Computed values

When Cl on O's site in amorphous In-Ga-Zn oxide (In:Ga:Zn = 1:4:1) (at an O site originally bonded to Ga at 1.85 Å, Ga at 1.90 Å, Ga at 2.13 Å, Zn at 2.20 Å) is calculated with HSE (remark: a learned potential made the glass; not checked against measurements; one site in one model), the incorporation energy of ½Cl2 into the O vacancy (initial charge 0, final charge +1, Fermi energy at the CBM, negative if exothermic) is -0.81 eV and the incorporation energy of ½Cl2 into the O vacancy (initial charge +2, final charge +1, Fermi energy at the CBM, negative if exothermic) is -0.99 eV.
We ran HSE on amorphous gallium zinc oxide (1:1 Ga:Zn) with one O replaced by N (O site originally coordinated by two Ga at 1.86 and 1.87 Å and one Zn at 1.93 Å) (remark: a learned potential made the glass; not checked against measurements, and a related check on crystals missed; one site in one model) and found that its incorporation energy of ½N2 into the O vacancy (initial charge 0, final charge -1, Fermi energy at the CBM, negative if exothermic) is 0.12 eV and its incorporation energy of ½N2 into the O vacancy (initial charge +2, final charge -1, Fermi energy at the CBM, negative if exothermic) is -1.18 eV.